Calculations on gaseous SnH(NCMe) (name: (acetonitrile)hydridotin) with ωB97M-V//ωB97X-D3(BJ) (remark: not checked against measurements) yield an adiabatic IP of 5.81 eV. Calculations on gaseous Ru(OAc)3 (name: tris(acetato)ruthenium) with ωB97M-V//ωB97X-D3(BJ) (remark: not checked against measurements) yield an adiabatic IP of 8.25 eV, a VEA of 1.57 eV, an adiabatic electron affinity (AEA) of 1.98 eV and a vertical detachment energy (VDE) of the anion of 2.29 eV. With PBE0-D3(BJ)//ωB97X-D3(BJ), we obtain for gaseous C2F3 (name: trifluorovinyl radical) (remark: a ground state's spin is unsure) an adiabatic IP of 9.83 eV. Calculations on gaseous Ir(NMe3) (name: (trimethylamine)iridium) with ωB97M-V//ωB97X-D3(BJ) (remark: not checked against measurements) yield a first adiabatic ionization energy (cation relaxes to a rearranged structure) of 5.95 eV. Calculations on gaseous CHFClI (name: chlorofluoroiodomethane) with r2SCAN-D4//ωB97X-D3(BJ) yield an adiabatic IP of 9.67 eV. With r2SCAN-D4//ωB97X-D3(BJ), we obtain for gaseous cyclohexene an adiabatic IP of 8.43 eV. With ωB97M-V//ωB97X-D3(BJ), we obtain for gaseous CH3CHF (name: 1-fluoroethyl radical) an adiabatic IP of 7.76 eV and an adiabatic electron affinity (AEA) of 0.09 eV. Calculations on gaseous Mo(NMe2)3 (name: tris(dimethylamido)molybdenum) with r2SCAN-D4//ωB97X-D3(BJ) (remark: not checked against measurements; a ground state's spin is unsure) yield an adiabatic IP of 5.46 eV.